Calculated properties

1. In_Hf near the a-HfO2/a-InGaZnO4 interface, a-HfO2 side, 5.7 Å from interface 1, site with 7 O nearest neighbors: HISS (remark: one site in one model; a metastable level in HSE06; involves a charge at which the stack's own anions bond to each other; not converged with the cell's size; the same calculation in HSE06 missed its lab check) ε(+1/0) − E_VBM, a-InGaZnO4 3.01 eV
2. In on Si's site near the interface of amorphous SiO2 on amorphous InGaZnO4, 0.3 Å into the amorphous SiO2 from interface 2, at a site bonded to 4 O: HSE (remark: one site in one model; this method missed its lab check) ε(0/-1) − E_VBM, a-InGaZnO4 0.84 eV, CTL (0/-1) depth below the a-InGaZnO4 CBM 1.79 eV, ε(0/-1) − E_VBM, a-SiO2 1.97 eV, CTL (0/-1) depth below the a-SiO2 CBM 5.50 eV
3. oxygen interstitial near the heterointerface of an amorphous Al2O3 film on amorphous InGaZnO4, 4.1 Å into the amorphous InGaZnO4 from interface 2, bonded to 1 Ga + 1 O + 1 Zn at charge 0, bonded to 1 Al + 2 In + 1 Zn at charge -2: HSE (remark: one site in one model; a metastable level; not converged with the cell's size; its depth differs with its charge; this method missed its lab check) ε(0/-1) − E_VBM, a-InGaZnO4 1.77 eV, CTL (0/-1) depth below the a-InGaZnO4 CBM 0.86 eV, ε(0/-1) − E_VBM, a-Al2O3 1.68 eV, CTL (0/-1) depth below the a-Al2O3 CBM 3.76 eV